Task: estimate the DFT-PBEsol result for CaLuTeSe in R3m.
Answer: V/N 25.5 Å³ per atom

Task: estimate the HSE06+BSE result for rhombohedral double perovskite Ba2BiO6Ta (+2% biaxial strain parallel to (10-10)).
Answer: refractive index n at 589 nm with electron-hole interaction 2.470

Task: estimate the DD-PBE0 result for BeS2Se2Zn3 in Cmm2 (+0.5% biaxial strain parallel to (001)).
Answer: computed band gap 3.37 eV

Task: estimate the rVV10 result for Pd2SiGeS8 in P-1.
Answer: V/N 19.4 Å³ per atom

Task: estimate the DFT-r2SCAN result for Sn5Ge2Si3 in R3m.
Answer: V/N 27.9 Å³ per atom

Task: estimate the HSEsol result for CoPt8 in I4/mmm (at 5 GPa).
Answer: computed band gap 0.00 eV

Q: What does DFT-PBEsol give for AlIrRuTa in R3m?
A: The electronic density of states near the Fermi level (within about 0.4 eV) is 0.897 states/eV per atom and the frequency of the highest optical mode at Γ in the computed cell is 303.5 1/cm.

Task: estimate the DD-r2SCANH result for ThSe2Cl2 in C2/m (-3% biaxial strain in the (001) plane).
Answer: computed smallest direct gap 2.835 eV

Q: What does MACE-MPA-0 (machine-learned potential) give for GaLiSe4Zn2 in I-42m?
A: The lowest Γ-point phonon frequency excluding acoustic modes (imaginary reported as negative) is 69.55 1/cm.

Task: estimate the DFT (LDA) result for double perovskite Ba2MgWO6 in Fm-3m.
Answer: computed band gap 2.82 eV

Q: What does PET-MAD-S 1.6+D3(BJ) (machine-learned potential) give for MgZnSi2Sb3P in P1?
A: The lowest Γ-point phonon frequency excluding acoustic modes (imaginary reported as negative) is 59.73 1/cm.

Q: What does SCAN+rVV10 give for Mg2PbSnTe4 in Pmm2?
A: The harmonic mean of the directional hole effective masses is 0.202 m_e.

Task: estimate the r2SCAN+D3(BJ) result for SSeSn2Te2 in Pm.
Answer: electronic density of states near the Fermi level (within about 0.2 eV) 0.191 states/eV per atom

Q: What does DFT-HSE06 give for LaNi2P2 in I4/mmm (+2% biaxial (001) strain at constant perpendicular cell length)?
A: The electronic density of states near the Fermi level (within about 0.2 eV) is 0.306 states/eV per atom.

Q: What does HISS give for ordered InP0.8Sb0.2 in I-4?
A: The V/N is 26.8 Å³ per atom.

Task: estimate the r2SCAN+D3(BJ)-ATM result for Sr3TaVO8 in R3m (remark: doubtful).
Answer: me* 5.76 m_e

Task: estimate the DFT-PBEsol result for AlN3ScY in P3m1.
Answer: lowest Γ-point phonon frequency excluding acoustic modes (imaginary reported as negative) 146.6 1/cm, isotropic average of the lattice thermal conductivity tensor at 300 K 8.154 W m-1 K-1, lattice thermal conductivity perpendicular to the c axis at 300 K 8.431 W m-1 K-1, c-axis lattice thermal conductivity at 300 K 7.600 W m-1 K-1 and directionally averaged lattice thermal conductivity at 300 K without isotope scattering 8.155 W m-1 K-1

Q: What does PET-OMat-S (machine-learned potential) give for Al2PtRhTi2 in P-6m2?
A: The V/N is 15.2 Å³ per atom.

Q: What does BEEF-vdW give for MoPtRhTa in Pmmm?
A: The V/N is 15.7 Å³ per atom.

Q: What does DFT (LDA) give for AsGeNa in R3m?
A: The V/N is 22.8 Å³ per atom.

Q: What does DFT-r2SCAN give for B2LaPRh2 in I4/mmm?
A: The ρ is 7.279 g/cm³, the average nearest-neighbour interatomic distance is 2.206 angstrom, the lattice parameter a is 4.010 angstrom, the lattice parameter c is 11.27 angstrom and the average of the 2 shortest interatomic distances from the P site is 2.030 angstrom.

Q: What does DFT (LDA) give for CdGa2HfO6 in P-3m1?
A: The me* is 0.29 m_e.

Q: What does DFT-HSE06 give for OSn2V6 in P-3m1 (remark: doubtful: it includes the strain energy of another functional's geometry)?
A: The heat of formation is -0.60 eV/atom.

Task: estimate the PET-OMat-S+D3(BJ) (machine-learned potential) result for Al2GaP3 in Imm2.
Answer: isotropic average of the lattice thermal conductivity tensor at 300 K 40.88 W m-1 K-1 and directionally averaged lattice thermal conductivity at 300 K without isotope scattering 41.79 W m-1 K-1